DFT results

| Crystal | Space group | Case | Method | Remark | min. W–1NN distance [angstrom] |
|---|---|---|---|---|---|
| tungsten molybdenum oxide WMoO₆ | P4cc | (100)-plane biaxial strain: -1.5% | PBEsol | doubtful | 1.755 |